With optB88-vdW, we obtain for Zr2PdPtGe2 [Pmc21] (remark: doubtful: it includes the strain energy of another functional's geometry) an energy of mixing from ZrPtGe and ZrPdGe in the Pnma structure of -4.929 meV/atom.